Crystal	Symmetry	Theory	Result
V3Ga2Al7	I4/mmm	r²SCAN	spin polarization P of the electric current (P < 0 for minority spin) 0.0 %; min. plasma freq. over all directions 0.97 eV; ħω_p (largest principal component) 1.34 eV; ρλ figure of merit 82.8 10⁻¹⁶ Ω m²; resistivity–mean free path product along the most favorable axis 55.2 10⁻¹⁶ Ω m²; highest ρλ among the transport axes 110.4 10⁻¹⁶ Ω m²
In1 Sn1 Sr1	P6_3mc	PBE	spin polarization P of the electric current (P < 0 for minority spin) 0.0 %